Computed values

PET-OMat-S+D3(BJ) (machine-learned potential) gives rhombohedral YHBrI (R3m) (remark: without LO-TO splitting) an ω_max(Γ) of 1010 cm-1.
DFT-r2SCAN predicts that a (0 1 0)-oriented surface of monoclinic KNO2 (potassium nitrite) (P21/c) (14.3 Å film) has a conduction band minimum below the vacuum level of 2.62 eV.
r²SCAN+rVV10 gives Co_Bi (next to 6 Te) in sulphotsumoite (Bi3Te2S) (1 in 18) (remark: doubtful) a ΔE_sub of 1.53 eV.
DFT-PBEsol gives Re_Cu in stannite Cu2HgGeS4 (I-42m) (1 in 8) (remark: doubtful: the moment doesn't fit the electron count, so bands are partly filled on this k-mesh) a total spin magnetic moment of the cell of 0.659 Bohr magnetons and a maximum spin magnetic moment on a single atom of 0.199 Bohr magnetons.